Computed values

formula	symmetry	system	functional	remark	result
BeCdZnSe3	P3m1	-	DFT (PBEsol)	-	elastic tensor component C13 40.99 GPa; elastic tensor component C33 129.1 GPa; elastic tensor component C44 21.87 GPa; ν (Hill average) 0.321; polycrystalline P-wave velocity 4.273 km/s; polycrystalline transverse sound velocity 2.193 km/s
4H-carborundum	No. 186	ε_biax = +4.5% in the (0001) plane	DFT (PBE)	-	perpendicular strain ε⊥ along the (0001) normal -0.756 %
Zr4Al2CN	No. 164	-	DFT (PBE)	-	formation energy per atom -0.94 eV atom⁻¹
TaSiC2	R3m	-	vdW-DF	doubtful: it includes the strain energy of another functional's geometry	formation energy per atom 0.00 eV atom⁻¹